indium gallium zinc oxide (space group P2/m), Vac_Ga-Vac_O pair, cation-ordered model, O sublattice site surrounded by 2 Ga + 2 Zn at 2.03 Å on average, spin moment 1 μB at charge +2 and 2 μB at charge +1, higher-energy local minimum at charge +1 / HISS (remark: one charge is never the lowest (negative U); such values missed their lab check) / vertical optical ionization energy, electron to the conduction band, initial charge state +1 1.90 eV / Eem for hole capture at q = +1 (vertical, if radiative) 2.15 eV
a-HfO2 slab with 6.7 surface OH per nm², bis(ethylcyclopentadienyl)ruthenium adsorbed on a full inhibitor layer of (dimethylamino)trimethylsilane (bound by SiMe3(NMe2) + H* → SiC3H9* + C2H7N; 2.5 per nm²), less one molecule per cell,, 1.19 nm² surface unit cell / rev-vdW-DF2//r²SCAN+rVV10 (remark: not checked against measurements; one patch of a glass that a learned potential made) / molecular ΔE_ads (negative for binding) -0.91 eV
α-quartz silicon dioxide, F_O-P_Si pair, charge +1, spin 1/2, about C1 symmetry, nucleus: O with 2 Si at 1.62 Å, 2.77 Å from the atom with the most spin / r²SCAN on HSE06 geometries (remark: this charge is never the stable one) / ¹⁷O quadrupolar coupling constant CQ -4.93 MHz / spin-up minus spin-down electron count in the atom's Voronoi cell 0.084 electrons
isolated Mo adatom on Mo(110) with 0.25 ML of In substituted into the surface layer / r²SCAN+rVV10 (remark: the added element's arrangement is assumed) / shortest distance to an Mo atom at the transition state of the lowest-barrier hop 2.24 Å / height above the topmost atom of the clean surface at the saddle point of the lowest-barrier hop 1.49 Å / q_Bader at the saddle point of the easiest hop 0.13 e / adatom spin moment magnitude (Hirshfeld) at the lowest-barrier hopping saddle point 2.72 Bohr magnetons
clean Si(001)-(2×1) with a top layer of Ge, reaction Sn (adatom) + Ge (top layer) → Sn (top layer) + Ge (adatom) (an adatom's exchange into the top layer), surface cell area 2.36 nm² / RPBE//r²SCAN+rVV10 (remark: not checked against measurements; a spin crossing wasn't calculated; its electronic state is in doubt) / ΔE‡ 0.96 eV / reverse barrier relative to an intermediate state 0.70 eV
1st intermediate of aq. Si-O cleavage by HCl (Si(OSiH3)F2-OSiH3, cluster model for SiO2), 3 further explicit waters, etchant at 1 mol/L, its parts already together, associative path; at this point: adduct / B3LYP-D4/C-PCM / internuclear distance of the scissile Si–O bond to the leaving group 1.639 Å
Si(110) surface with H termination, reaction SiHCl(g) + H* → SiH2Cl* (insertion in a surface bond) at a surface Si atom, surface cell area 1.25 nm² / transition-state theory on ωB97M-V//r²SCAN+rVV10 (remark: not checked against measurements) / common logarithm of the barrier-crossing frequency per free site, in s⁻¹, from the gas at 1 Torr and 400 °C 3.1 / common logarithm of the barrier-crossing frequency per free site, in s⁻¹, from the gas at 1 Torr and 600 °C 2.8 / common logarithm of the barrier-crossing frequency per free site, in s⁻¹, from the gas at 1 Torr and 800 °C 2.7 / common logarithm of the barrier-crossing frequency per free site, in s⁻¹, from the gas at 1 Torr and 1000 °C 2.6 / log₁₀ of the first-order rate constant for reaction from the adsorbed state, in s⁻¹, at 400 °C 10.5 / log₁₀ of the first-order rate constant for reaction from the adsorbed state, in s⁻¹, at 600 °C 11.0
freestanding (001)-oriented monoclinic ZrO2 (P21/c) thin film with a thickness of 6 cation layers, HF coverage of 1 per 27 Å² on each side / r²SCAN+rVV10 (remark: not checked against measurements) / mean surface M–(μ_2-OH) distance 2.18 Å / average Bader charge of surface OH bonded to 2 cations -0.69 e